{"compound": "amorphous GeSe2", "system": "one triplet O2 molecule, at one cell's bottleneck, centred 2.47 Å from the nearest atom of the undisturbed glass, closest contact O to Se 3.01 Å, at the transition state", "method": "r2SCAN+rVV10", "remark": "a learned potential made the glass; the search can miss sites where the gas takes an electron or reacts; the top is approximate, as no saddle converged", "total Bader charge of the molecule [e]": -0.12, "guest-to-free-molecule spin moment ratio": 0.96, "molecular bond length [Å]": 1.233, "max. glass-atom displacement [Å]": 0.83, "glass strain energy [eV]": 0.37}